Calculated properties

r²SCAN predicts that La2 N3 O1 Y2 (Pm) has a density of states N(E) averaged over approximately EF ± 0.2 eV of 0.183 states/eV per atom, a shear modulus (VRH average) of 89.46 GPa, a Hill Young's modulus EH of 223.2 GPa, a polycrystalline Poisson's ratio ν (Hill average) of 0.247, a polycrystalline P-wave velocity of 6.361 km s⁻¹ and a vt (polycrystal) of 3.685 km s⁻¹.
GGA-PBEsol gives Ag2 As1 Nb1 O6 (P-1) a direction-averaged hole mass mh (harmonic mean) of 2.496 m_e, a shear modulus (VRH average) of 20.95 GPa, a Hill Young's modulus EH of 56.54 GPa, a polycrystalline Poisson's ratio ν (Hill average) of 0.350 and a polycrystalline P-wave velocity of 4.035 km s⁻¹.
PET-MAD-S 1.6+D3(BJ) (machine-learned potential) predicts that H1 Mg1 P1 Ra1 (P3m1) (-1% biaxial strain parallel to (0001)) has an atomic volume of 23.0 A^3/atom.
GGA-PBEsol predicts that C1 N1 Zr2 (P63/mmc) has a density of states N(E) averaged over approximately EF ± 0.2 eV of 0.376 states/eV per atom.
GGA-PBEsol gives Ag1 Cd1 H6 Ir1 (F-43m) a lowest zone-center optical phonon frequency (negative if imaginary) of -372.4 cm⁻¹, an average ε∞ of 6.562, a static refractive index n(0) averaged over directions of 2.562 and an optical anisotropy Δn (ne − no) of 0.000.
DFT-LDA predicts that Al1 N6 Sc2 Y3 (P3m1) (remark: doubtful: it includes the strain energy of another functional's geometry) has an E_form of -2.03 eV/atom.
PET-MAD-S 1.6 (machine-learned potential) predicts that F1 Lu1 Se1 (P-6m2) has an atomic volume of 17.4 A^3/atom.
Stillinger-Weber (force field) predicts that Zn2Cd3SSe4 (Imm2) (+1.5% biaxial strain in the (001) plane, other dimensions held) has an energy relative to the unstrained structure of 4.783 meV atom⁻¹ and an average in-plane normal stress (+ tensile, − compressive) of 1.989 GPa.
r²SCAN gives Br3 Mg3 P1 (Pm-3m) a conduction-band effective mass of 0.31 m_e.
GGA-PBEsol gives Al1 Cu1 Pt1 (Ama2) a ρ(300 K) of 9.7 μΩ-cm.
HSE predicts that Ca1 Cd1 H1 P1 (R-3m) (lattice parameters set to CaZnPH values) has a calculated VBM–CBM gap of 1.11 eV.
MACE-MPA-0 (machine-learned potential) predicts that Co1 La1 Pd1 Ti2 (I4mm) has a bulk modulus K of 90 GPa.
MACE-MPA-0 (machine-learned potential) gives Fe2 Mn1 Ni1 (I4/mmm) a lowest zone-center optical phonon frequency (negative if imaginary) of 157.2 cm⁻¹.
GGA-PBEsol predicts that CuAgCdGeTe4 (I-4) has an atomic volume of 29.5 A^3/atom.
GGA-PBEsol gives K1 O2 Rh1 (P-3m1) a direction-averaged hole mass mh (harmonic mean) of 2.885 m_e, a shear modulus (VRH average) of 57.10 GPa, a Hill Young's modulus EH of 148.2 GPa, an elastic tensor component C11 of 234.2 GPa and an elastic tensor component C12 of 88.87 GPa.
HSE predicts that Ba6 Ca3 Mg1 Sr2 (Imm2) (+0.75% axial strain in the [100] direction) has an energy relative to the unstrained structure of 0.121 meV atom⁻¹ and a uniaxial stress (+ tensile, − compressive) of 0.096 GPa.
PBEsol+D3(BJ) predicts that CaC2-type BaO2 (+1.5% axial strain in the [110] direction) has a calculated lowest direct bandgap of 2.054 eV.
BLYP predicts that SrCu2Te2 (I4/mmm) (-2.4% uniaxial strain along [100]) has an atomic volume of 26.2 A^3/atom.
v2-sregTM gives Heusler TaCo2Ga ((001) plane strained biaxially by -3.6%, remaining dimensions unchanged) a density of states N(E) averaged over approximately EF ± 0.2 eV of 0.207 states/eV per atom, an average vF of 4.467 10⁵ m/s, a DOS spin polarization near EF of 99.68 % and a maximum local spin moment of 1.030 Bohr magnetons.
MACE-MPA-0 (machine-learned potential) gives LiMgAu2 (Cmmm) a maximum zone-centre phonon frequency ω_max of the modelled cell of 336.3 cm⁻¹.
GGA-PBEsol gives Br6 K1 Pb2 Tl1 (R3) a bulk modulus K of 20 GPa.
r²SCAN predicts that Be1 S4 Se2 Zn5 (P3m1) has a direction-averaged hole mass mh (harmonic mean) of 0.460 m_e.
HSE predicts that Fr2Na3Cl5 (C2/m) has a calculated lowest direct bandgap of 5.683 eV.
HSE gives Mg2 Pd3 Sc1 (P4/mmm) (+3% axial strain in the [110] direction) an atomic volume of 16.9 A^3/atom.